With r2SCAN, we obtain for N on Ge's site at the 90° Shockley partial in Ge (Fd-3m) (Burgers vector 1/6⟨112⟩, line along ⟨110⟩, glide plane (111), core structure: glide set, with the double-period reconstruction, one defect per 16.1 Å of line) (remark: this method missed its lab check in Si) an Eb to the dislocation (Eb > 0 attractive), EF − E_VBM = 0.02 eV of 1.02 eV and an Eb to the dislocation (Eb > 0 attractive), EF − E_VBM = 0.24 eV of 1.28 eV. Calculations on Sc incorporated on the Ta sublattice (Sc_{Ta}) in TaSi2 (tantalum disilicide) (P6222, No. 180) (rich limits set by the pure elements or spontaneous vacancies, ignoring other compounds) with r2SCAN (remark: not checked against measurements) yield a Sc impurity formation energy in the Ta-rich limit, referenced to bulk Sc of 0.24 eV and a Sc impurity formation energy in the Si-rich limit, referenced to bulk Sc of -1.14 eV. With r²SCAN + transition-state theory with r²SCAN vibrations, we obtain for a single Si vacancy at the Si-terminated C11b-MoSi2(101) surface (ideal cut, lowest-energy termination) (remark: this method missed its lab check on pure metals' adatoms; this ideal face wouldn't be stable in equilibrium; may not be converged with the cell's size) a decimal logarithm of the thickness-weighted surface mass diffusivity δD in cm³/s at 100 °C, [010] direction, in the stoichiometric crystal of -45.6, a decimal logarithm of the thickness-weighted surface mass diffusivity δD in cm³/s at 300 °C, [010] direction, in the stoichiometric crystal of -32.8 and a decimal logarithm of the thickness-weighted surface mass diffusivity δD in cm³/s at 400 °C, [010] direction, in the stoichiometric crystal of -29.2. Calculations on a Pca2_1 ZrO2(001) ferroelectric capacitor with CoAl(110) top and bottom electrodes in short circuit (8 cation planes thick, CsCl-type CoAl strained to fit the film, abrupt single-domain model, polarization counted from cubic fluorite) with RPBE on r²SCAN+rVV10 geometries (remark: the same calculation in HSE06 missed its lab check; the electrode is strained by up to 6.5%; sensitive to spin) yield an electron barrier Φe at the interface with negative bound polarization charge of 0.96 eV, an electron SBH at the interface on the head side of the polarization vector of 2.02 eV and a hole Schottky barrier height with polarization pointing toward the interface of 1.93 eV. Calculations on an O atom (neighbours Zn at 2.01 Å (which has 5 O), In at 2.10 Å (6 O), In at 2.10 Å (5 O), In at 2.27 Å (6 O)) in amorphous In-Ga-Zn oxide (In:Ga:Zn = 5:1:3) (defect-free, quenched sample 6) with LAK ΔSCF on r²SCAN geometries (remark: not checked against measurements; a learned potential made the glass) yield an O 1s XPS binding energy shift vs. the mean over O atoms in the defect-free film of -0.42 eV. Calculations on the band of the Mo-O stretch of O bonded to Mo (one mode per cell) at the reacting site after the step O-MoOCl3* + H2S → O-MoOCl2(SH)* + HCl (earlier: MoOCl4 binds at O-H and loses Cl as HCl) on hydroxylated α-cristobalite SiO2(101) (single silanols, 4.9 OH/nm²) (1.6 nm² cell) with PBEsol (remark: not checked against measurements; the product may have lower forms; rough, from few k-points) yield a sum of the two in-plane components of the infrared intensity per cell of 120 km/mol. Calculations on the reaction Sc(THF)* + 3 F* → Sc vacancy + ScF3(THF)(g) at a top Sc atom (originally bonded to 5 F) on ScF3(100) at its fivefold site (1.62 nm² cell) with rev-vdW-DF2//r²SCAN+rVV10 (remark: not checked against measurements; includes a rearrangement of the surface; the vacancy's form may be peculiar to r2SCAN+rVV10) yield an etch product desorption energy of 5.24 eV. With r²SCAN ΔSCF on r²SCAN+rVV10 geometries, we obtain for an N atom (in C2H6N; bonded to 2 C, and to Sn of the surface) of reacted HfCp(NMe2)3 (split into C9H17HfN2 (on O) and C2H6N (on Sn)) on bare rutile SnO2(110) (coverage 0.78 per nm²) (remark: its lab check passed, but had no case like this; other products may be lower) a N 1s BE (vs. E_vac of the adsorbate-free surface, one-point calibration to experiment) of 403.60 eV. Calculations on a Zn atom (with a share of the trapped electrons; neighbours O at 2.01, 2.02 and 2.04 Å; nearest metal Zn at 2.45 Å; 3.51 Å from the defect) at interstitial H (charge -1; as a hydroxyl; nearest metals Zn at 2.5 Å, Zn at 2.6 Å, Zn at 2.7 Å, Zn at 2.7 Å and Zn at 2.8 Å) in indium zinc oxide (amorphous, 1 In per 3 Zn) with HSE06 ΔSCF on r²SCAN geometries (remark: not checked against measurements; a learned potential made the glass; it may ionize in a larger cell; metals trap two of the electrons, and in HSE06 such forms are almost never as stable as charge +1; includes a lasting rearrangement of the glass; without the cell's charged background, about 0.2 eV higher per unit of positive charge) yield a Zn 2p XPS binding energy shift vs. the mean over Zn atoms in the defect-free film of 0.16 eV. With r2SCAN, we obtain for B incorporated on the Ga sublattice complexed with the N self-interstitial (B_{Ga}–N_{i}) in wurtzite gallium nitride (P63mc, No. 186) (charge 0, Cs symmetry, local vibrational mode: the 3rd highest of 10) an angle of the mode eigenvector to the crystallographic c axis at the defect's boron atom of 21 °. With harmonic transition-state theory on r²SCAN+rVV10//rev-vdW-DF2, we obtain for the reaction Ru(CO)4* + O* → Ru(CO)3* + CO2* on Ru(0001) precovered with 10.1 O per nm² (1.59 nm² cell) (remark: the same calculation in rev-vdW-DF2 missed its lab check on clean surfaces' barriers; a ligand is bound by another atom than usual; the barrier may be too high, as the path starts above the reactants' lowest state; the barrier may be too low, as DFT didn't follow the whole path; DFT didn't follow the whole path; may be too fast, as any rise to the separated fragments isn't counted) a log10 k_fwd (s⁻¹ per site, unit coverages) at 200 °C of -10.5, a log10 k_fwd (s⁻¹ per site, unit coverages) at 300 °C of -6.2 and a log10 k_fwd (s⁻¹ per site, unit coverages) at 400 °C of -3.2. Calculations on P incorporated on the Si sublattice complexed with a C monovacancy (P_{Si}–V_{C}) in 3C-silicon carbide (3C polytype, charge +2, spin 1/2, about C3v symmetry, nucleus: Si with 4 C at 1.87 to 1.91 Å, 3.03 Å from the atom with the most spin, mean of 3 alike) with DD-PBE0 on HSE06 geometries (remark: the isotropic part lacks core polarization) yield an A_iso(²⁹Si) of -19.0 MHz and a b(²⁹Si) (A∥ = a + 2b) of -3.23 MHz. With CCSD(T)//ωB97X-D3(BJ), we obtain for Ga(CH3)3 + CH3CH(CH3)OH → Ga(CH3CH(CH3)O)(CH3)2 + CH4 (protonolysis, gas phase) a ΔrH(298 K) of -92.6 kJ mol⁻¹. With LAK on r²SCAN geometries, we obtain for a Ga atom (bonded to 4 O; 3.85 Å from the defect) (the higher in coupling of 2 such) at an O vacancy (charge +2; the missing O was bonded to 1 Ga and 3 Zn; nearest metals Ga at 2.1 Å, Zn at 2.7 Å, Zn at 2.8 Å, Zn at 2.9 Å and Ga at 3.2 Å) in amorphous Ga-Zn oxide (Ga:Zn = 1:1) (remark: such values missed their lab check; a learned potential made the glass; includes a lasting rearrangement of the glass) a C_Q(⁷¹Ga) of 18.0 MHz. Calculations on the reaction Cu* + 2 Cl* + SMe2(g) → Cu vacancy + CuCl2(SMe2)(g) at a top Cu atom (originally bonded to 4 Cl) on CuCl2(001) surface (1.67 nm² cell) with rev-vdW-DF2//r²SCAN+rVV10 (remark: not checked against measurements; a lower magnetic state may exist; its electronic state is in doubt) yield a net reaction energy per atom removed of 1.62 eV. With r²SCAN+rVV10, we obtain for the ligand transfer F* + CCl4 → Cl* + CFCl3, which hands Cl to a top Hf atom (originally bonded to 6 F) on HfF4 (amorphous) (1.39 nm² cell) (remark: one site of one small amorphous model) a zero-point vibrational energy correction to the adsorption energy before reaction of 0.02 eV and a ZPE correction to the reaction energy (separated reactants → separated products) of 0.03 eV.